La2PdAs2 (P63/mmc) (at 0.5 GPa) was studied in r²SCAN, where its optical reflectance for 589 nm light equals 36.41 %, its refractive index at 589 nm equals 3.115, its Im(ñ) at 589 nm equals 1.632, its refractive index at 193 nm equals 1.825 and its Im(ñ) at 193 nm equals 2.150. Within GGA-PBEsol, In2Al6Sb5As3 (#156) ((0001) in-plane biaxial strain of -1.5%, no out-of-plane cell relaxation) is found to have an optical reflectance for 589 nm light of 39.43 %, a refractive index at 589 nm of 4.336, an Im(ñ) at 589 nm of 0.398, a refractive index at 193 nm of 0.932 and an Im(ñ) at 193 nm of 2.338. Within r²SCAN, Zr4TiZn5 (#123) is found to have an optical reflectance for 589 nm light of 56.53 %, a refractive index at 589 nm of 3.659, an Im(ñ) at 589 nm of 3.459, a refractive index at 193 nm of 1.934 and an Im(ñ) at 193 nm of 1.786. Within GGA-PBEsol, CoLa2C2 (I4/mmm) is found to have an optical reflectance for 589 nm light of 47.05 %, a refractive index at 589 nm of 3.173, an Im(ñ) at 589 nm of 2.560, a refractive index at 193 nm of 1.868 and an Im(ñ) at 193 nm of 1.387. Within r²SCAN, Ta2TiWCo8 (#115) (under 2 GPa pressure) is found to have an optical reflectance for 589 nm light of 59.37 %, a refractive index at 589 nm of 3.261, an Im(ñ) at 589 nm of 3.734, a refractive index at 193 nm of 1.259 and an Im(ñ) at 193 nm of 2.360. Pd5PbAs (P4/mmm) (-0.8% biaxial strain in the (001) plane) was studied in GGA-PBEsol, where its optical reflectance for 589 nm light equals 63.65 %, its refractive index at 589 nm equals 2.859, its Im(ñ) at 589 nm equals 4.070, its refractive index at 193 nm equals 1.577 and its Im(ñ) at 193 nm equals 1.768. Within GGA-PBEsol, ZrNbCN (#51) (under biaxial strain of -0.5% in the (001) plane) is found to have an optical reflectance for 589 nm light of 39.24 %, a refractive index at 589 nm of 2.375, an Im(ñ) at 589 nm of 2.060, a refractive index at 193 nm of 2.276 and an Im(ñ) at 193 nm of 2.327. Within GGA-PBEsol, In4Al2NAs5 (#156) (under 1.5 GPa pressure) is found to have an optical reflectance for 589 nm light of 34.95 %, a refractive index at 589 nm of 3.824, an Im(ñ) at 589 nm of 0.492, a refractive index at 193 nm of 1.267 and an Im(ñ) at 193 nm of 2.380.